Calculated properties

r2SCAN+SOC gives a neutral platinum monovacancy (site 2 of 2) in Ca4Pt3 (R-3m, no. 166) (28-atom cell, Pt-rich) (remark: doubtful: it includes the strain energy of another functional's geometry) a defect formation energy of 2.04 eV.
PBEsol+D3(BJ) predicts that a neutral aluminum monovacancy in aluminum(III) oxide (Al2O3) (Cm, no. 8) (30-atom cell, O-rich) (remark: doubtful: it includes the strain energy of another functional's geometry) has a defect formation energy of 5.79 eV.
DFT (PBEsol) gives a neutral platinum monovacancy (site 2 of 3) in Pt5PdZn2 (Pbam, no. 55) (32-atom cell, from the pure elements) a defect formation energy of 1.58 eV.
HSE06 hybrid DFT gives a neutral rhodium monovacancy (site 2 of 3) in WRh3 (C2/m, no. 12) (32-atom cell, Rh-rich) (remark: doubtful: it includes the strain energy of another functional's geometry) a defect formation energy of 3.31 eV.
HSE06 hybrid DFT gives a neutral In-on-Sb antisite (4-fold site) in Ca2Pd4InSb3 (P-4m2) (30-atom cell, from the pure elements) (remark: doubtful: it includes the strain energy of another functional's geometry) a defect formation energy of 0.05 eV.
revTPSS predicts that a neutral Si vacancy (site 1 of 2) in Sn3Si4Ge7 (R3) (28-atom cell, from the pure elements) (remark: doubtful: it includes the strain energy of another functional's geometry) has a defect formation energy of 2.24 eV.
DFT (PBEsol) predicts that a neutral ruthenium monovacancy in YRuGa (P-6m2, no. 187) (36-atom cell, from the pure elements) has a defect formation energy of 0.89 eV.
rVV10 gives a neutral hydrogen monovacancy (site 2 of 3) in LiH3NI (P2_1, no. 4) (48-atom cell, from the pure elements) a defect formation energy of 2.49 eV.
DFT-LDA predicts that a neutral phosphorus monovacancy (site 4 of 5) in In5GaP5Sb (Pmm2, no. 25) (24-atom cell, from the pure elements) (remark: doubtful: it includes the strain energy of another functional's geometry) has a defect formation energy of 2.71 eV.
rev-vdW-DF2 gives a neutral palladium monovacancy (site 3 of 3) in Sc6Pd5In (C2/m, no. 12) (24-atom cell, from the pure elements) (remark: doubtful: it includes the strain energy of another functional's geometry) a defect formation energy of 2.39 eV.
BLYP gives a neutral Si vacancy (site 1 of 3) in Ru6GeSi5 (Pmmm) (24-atom cell, from the pure elements) (remark: doubtful: it includes the strain energy of another functional's geometry) a defect formation energy of -0.03 eV.
HSE06 hybrid DFT predicts that a neutral platinum-on-iron antisite defect (next to 6 Ni, 4 Pd and 2 Pt) in Fe3PtPd3Ni5 (Pm, no. 6) (24-atom cell, from the pure elements) (remark: doubtful: it includes the strain energy of another functional's geometry) has a defect formation energy of 0.86 eV.
HSE06 hybrid DFT predicts that a neutral As vacancy (site 4 of 4) in In3Ga3P2As4 (P1) (24-atom cell, from the pure elements) (remark: doubtful: it includes the strain energy of another functional's geometry) has a defect formation energy of 2.85 eV.
DFT (PBEsol) predicts that a neutral nickel monovacancy (5-fold site) in Ni5Ge3 (P6_3/mcm, no. 193) (32-atom cell, Ni-rich) has a defect formation energy of 0.40 eV.
PET-OMat-S (machine-learned potential) gives the neutral hydrogen interstitial in PtAu3 (C2/m, no. 12) (32-atom cell, Pt-rich) a defect formation energy of 0.44 eV.
SCAN+rVV10 gives a neutral vanadium monovacancy (site 2 of 3) in V3Cr3Mn2 (Pmmm, no. 47) (32-atom cell, from the pure elements) (remark: doubtful: it includes the strain energy of another functional's geometry) a defect formation energy of 4.61 eV.
r2SCAN+SOC gives the neutral carbon interstitial in VW (Fd-3m, no. 227) (32-atom cell, V-rich) (remark: doubtful: it includes the strain energy of another functional's geometry) a defect formation energy of 0.21 eV.
r2SCAN+D3(BJ)-ATM predicts that a neutral magnesium monovacancy (next to 8 Mg, 5 Pt and 2 Zr) in Mg3ZrPt2 (Pmc2_1, no. 26) (24-atom cell, from the pure elements) has a defect formation energy of 2.16 eV.
r2SCAN+D3(BJ)-ATM predicts that a neutral aluminum-on-indium antisite defect (site 1 of 2) in In2GaAl3P6 (C2, no. 5) (36-atom cell, from the pure elements) has a defect formation energy of -0.76 eV.
r2SCAN meta-GGA predicts that a neutral molybdenum monovacancy in Ti5Mo (P-1, no. 2) (36-atom cell, Mo-rich) has a defect formation energy of 2.52 eV.
DFT (PBEsol) gives the neutral hydrogen interstitial in Ti2VO6 (P4_2/mnm, no. 136) (36-atom cell, from the pure elements) a defect formation energy of 1.11 eV.
DFT (PBEsol) gives a neutral Sc vacancy (15-fold site) in Sc3PtC (Imma) (30-atom cell, from the pure elements) a defect formation energy of 3.44 eV.
BEEF-vdW predicts that a neutral strontium monovacancy in SrPdIn (P-6m2, no. 187) (36-atom cell, from the pure elements) (remark: doubtful: it includes the strain energy of another functional's geometry) has a defect formation energy of 2.27 eV.
DFT (PBEsol) gives a neutral aluminum monovacancy (site 2 of 2) in Al2AsSb (Pmc2_1, no. 26) (64-atom cell, from the pure elements) a defect formation energy of 2.77 eV.
SevenNet-l3i5 (machine-learned potential) gives a neutral aluminum monovacancy in In3AlN2P2 (Amm2, no. 38) (32-atom cell, from the pure elements) a defect formation energy of 3.53 eV.
r2SCAN meta-GGA gives a neutral Cr-on-Mo antisite in MoCr2 (P63/mmc) (36-atom cell, Cr-rich) (remark: doubtful) a defect formation energy of 1.27 eV.
HSE06 hybrid DFT gives a neutral carbon monovacancy in TaNbCN (P6_3mc, no. 186) (32-atom cell, from the pure elements) (remark: doubtful: it includes the strain energy of another functional's geometry) a defect formation energy of 1.61 eV.
r2SCAN meta-GGA predicts that a neutral silicon-on-platinum antisite defect in TiPtSi (Pnma, no. 62) (24-atom cell, from the pure elements) has a defect formation energy of 2.42 eV.
r2SCAN meta-GGA gives a neutral oxygen monovacancy (site 1 of 3) in Hf3ZrO8 (C2/m, no. 12) (36-atom cell, from the pure elements) (remark: doubtful: two programs disagree under PBEsol) a defect formation energy of 7.27 eV.
r2SCAN meta-GGA gives a neutral oxygen monovacancy in Ca2LaFeO6 (R-3, no. 148) (40-atom cell, from the pure elements) (remark: not the ground state) a defect formation energy of 1.86 eV.
r2SCAN meta-GGA predicts that a neutral indium-on-palladium antisite defect in PdNi2InSb (P3m1, no. 156) (30-atom cell, from the pure elements) (remark: doubtful) has a defect formation energy of 0.48 eV.
DFT (PBEsol) gives a neutral mercury monovacancy (site 5 of 5) in Hg5ZnTe6 (P3m1, no. 156) (48-atom cell, from the pure elements) (remark: doubtful) a defect formation energy of 1.48 eV.